Computed values

HoSc15In16S48 [P1, no. 1] / HSE06+D3 / density: 3.89 g/cm³ / energy above competing phases: 53 meV/atom